Computed values

LDA predicts that Pd$_{5}$ScS in P4/mmm (remark: doubtful: the average over energy may be far from the value at the Fermi level itself, and can even change the other way) has a DOS near E$_{F}$ (about ±0.2 eV) of 0.445 states/eV per atom.